Computed values

C13H9MnNO5 [Imma] was studied in r²SCAN+rVV10, where its largest local spin moment inside an integration sphere equals 4.14 μB, its average spin splitting within 1 eV below the valence band maximum equals 0.008 eV, its average spin splitting in the lowest 1 eV of unoccupied states equals 0.014 eV and its altermagnetic stabilisation energy, min E_other − min EAM equals 0.0 meV per magnetic atom.
V2IrGe [P21/m, no. 11] was studied in r2SCAN, where its largest local spin moment inside an integration sphere equals 1.12 μB.